DFT results

Within r²SCAN, Sr2CaMoO6 (space group Fm-3m, No. 225) is found to have an electron effective mass m* of 0.96 m₀.

Within r2SCAN+rVV10, Na2Pb(OH)6 (space group R-3) is found to have an electron effective mass m* of 0.55 m₀.

Y2Si9B36C (space group Cm, No. 8) was studied in r²SCAN, where its electron effective mass m* equals 0.58 m₀.

Fe7Sb10O18Br8 (space group P-1) was studied in r2SCAN+U+rVV10, where its electron effective mass m* equals 1.80 m₀.

Mn5O8 (space group C2/m, No. 12) was studied in r2SCAN+U, where its electron effective mass m* equals 2.00 m₀.

Within r2SCAN+U, NaCaMn3Si5O14(OH) (space group P-1, No. 2) is found to have an electron effective mass m* of 0.46 m₀.

YbMoO4Cl (space group P-1, No. 2) was studied in r²SCAN, where its electron effective mass m* equals 44.00 m₀.

Within r²SCAN, SrAuScSe3 (space group Cmcm) is found to have an electron effective mass m* of 1.10 m₀.

Within r2SCAN+rVV10, Ag2FeSnSe4 (space group Pmn21) is found to have an electron effective mass m* of 0.24 m₀.

Within r2SCAN+U, Ca2Mn(AsO4)2·2H2O (space group P-1, No. 2) is found to have an electron effective mass m* of 0.48 m₀.

K6FeBr8 (space group I4/mmm, No. 139) was studied in r2SCAN+U+rVV10, where its electron effective mass m* equals 38.00 m₀.

Within r2SCAN+rVV10, PdC6N4H8Cl2 (space group P-1, No. 2) is found to have an electron effective mass m* of 8.40 m₀.

BaEuZr2O6 (space group P4/mmm, No. 123) was studied in r²SCAN, where its electron effective mass m* equals 0.51 m₀.

Ag3(AsF6)F6 (space group P-1) was studied in r²SCAN, where its electron effective mass m* equals 0.69 m₀.

Rb3Bi2USe6 (space group C2/m) was studied in r2SCAN+rVV10, where its electron effective mass m* equals 0.69 m₀.

Within r2SCAN+rVV10, C14H13AgF6N5P (space group P-1, No. 2) is found to have an electron effective mass m* of 4.20 m₀.

Within r2SCAN+rVV10, TaAu3Po4 (space group P-43m) is found to have an electron effective mass m* of 0.21 m₀.

Within r2SCAN+rVV10, CaPb4Se5 (space group I4/mmm, No. 139) is found to have an electron effective mass m* of 0.21 m₀.

YbBi2S4 (space group Pnma, No. 62) was studied in r²SCAN, where its electron effective mass m* equals 1.20 m₀.

Na4ScSbO6 (space group C2) was studied in r²SCAN, where its electron effective mass m* equals 0.50 m₀.

AgHgSI (space group P2_12_12_1, No. 19) was studied in r2SCAN+rVV10, where its electron effective mass m* equals 0.30 m₀.

Tl3HoI6 (space group C2) was studied in r2SCAN+rVV10, where its electron effective mass m* equals 0.61 m₀.

Na2Ca3Si3O10 (space group C2/c, No. 15) was studied in r²SCAN, where its electron effective mass m* equals 0.50 m₀.

Within r²SCAN, Sr2Zn2Sb2O (space group P6_3/mmc, No. 194) is found to have an electron effective mass m* of 0.27 m₀.